compound  space group  system  functional  remark  result
Ti4PdZn  P4/mmm  (102) surface  r2SCAN  -  work function 4.0 eV
Fe3Pt5  Ibam  -  r2SCAN  -  formation energy -0.3 eV/atom
CsCl-type DyZn  -  -  r2SCAN  4f levels left out  calculated band gap 0.0 eV
Sr3V2O8(01-18) surface  R-3m  -  r2SCAN+rVV10  -  surface energy 1.0 J/m2